DFT results

When complex of one oxygen vacancy and 2 hydrogen atoms near the a-HfO2/a-InGaZnO4 interface (a-InGaZnO4 side of interface 2, d = 2.0 Å) is calculated with r²SCAN (remark: one site in one model; a nearby site is lower; a lower state of another sort isn't counted; a lower structure may be missing; the passivant doesn't stay bonded at the defect; not checked against measurements), the passivation reaction energy referenced to H2 molecules, with the Fermi level at mid-gap of amorphous InGaZnO4 (negative = exothermic) is -2.65 eV. We ran r²SCAN on a Zn atom (neighbours O at 1.93, 1.95 and 2.02 Å; H at 1.75 Å; nearest metal Zn at 2.67 Å; 1.75 Å from the defect) at an O vacancy with one H 3.3 Å away (charge 0; as H on metal; the missing O was bonded to 4 Zn; the metals nearest to the vacant site are In at 1.8 Å, Zn at 2.0 Å, Zn at 2.1 Å, In at 2.5 Å and Zn at 3.4 Å) in amorphous oxide of In and Zn in the atomic ratio 1:5 (remark: a learned potential made the glass; it may ionize in a larger cell; this form is never the stable one in HSE06) and found that its s-orbital spin population in the atom's PAW sphere is -0.002 electrons, its p contribution to the atom's net spin in its projector augmented-wave (PAW) sphere is 0.002 electrons and its local d spin magnetization in the PAW sphere is 0.006 electrons. We ran PBE0-D3(BJ) on r2SCAN+rVV10 geometries on the reaction Mg-O + HCl → Mg-Cl + H-O of one molecule with one Mg-O bond in amorphous MgSiO3 (at one 2.1 Å bond picked as typical, with the attacked Mg bonded to 5 O, and the leaving O to 1 Si and 3 Mg at angles of 89°, 94° and 141° to the bond) (remark: a learned potential made the glass) and found that its computed supercell bandgap at the Γ point prior to insertion of the molecule is 6.18 eV. We ran r²SCAN on an In atom (with a share of the trapped electrons; neighbours O at 2.15, 2.15, 2.23 and 2.34 Å; nearest metal Zn at 2.70 Å; 2.08 Å from the defect) at an O vacancy (charge 0; the missing O was bonded to 2 In and 1 Zn; nearest metals Zn at 1.2 Å, In at 1.9 Å, In at 2.1 Å, Zn at 3.2 Å and Zn at 3.4 Å) in amorphous In-Zn oxide (In:Zn = 1:3) (remark: such values missed their lab check, which had only other elements; a learned potential made the glass) and found that its ¹¹⁵In C_Q is -213 MHz and its quadrupolar asymmetry parameter ηQ is 0.28. We ran r²SCAN on phosphorus trapped by the nickel vacancy in Ni2Al3 [P-3m1, #164] (P coordinated by 8 Al and 3 Ni) (remark: not checked against measurements) and found that its ZPE-uncorrected E_bind(P_i–vacancy) with attraction taken as positive is 0.99 eV and its ZPE-corrected binding energy of interstitial phosphorus to the vacancy (positive for attraction) is 1.00 eV. When a Si atom (in SiH3; bonded to 3 H, and to O of the surface) of reacted SiH4 (split into SiH3 (on O) and H (on Zn)) on bare wurtzite ZnO(10-10) (coverage 0.75 per nm²) is calculated with r2SCAN+rVV10 (remark: other products may be lower), the shortest Si–H bond length is 1.47 Å, the longest Si–H bond is 1.55 Å, the bond length between adsorbate Si and surface O is 1.65 Å and the vertical distance above the highest heavy atom of the adsorbate-free surface is 1.6 Å. When the CH3CH2OH* → CH3CHOH* + H* step on ruthenium(0001) carrying 3.1 preadsorbed N,N'-dimethylacetamidinate (Me-amd) ligands per nm² (1.59 nm² cell, Me-amd: N,N'-dimethylacetamidinate) is calculated with r2SCAN+rVV10//rev-vdW-DF2 (remark: not checked against measurements), the ΔE_rxn (species adsorbed separately) is 0.23 eV. When a complex of interstitial H and a N-on-P substitution in zinc-blende gallium phosphide (charge -1, C2v symmetry, local vibrational mode: the highest of 6, an asymmetric Ga-H-Ga stretch) is calculated with RPBE at r2SCAN's lattice (remark: the cell may be too small), the vibrational wavenumber in the harmonic approximation using a cell with 64 sites and a single k point is 1265 cm^-1.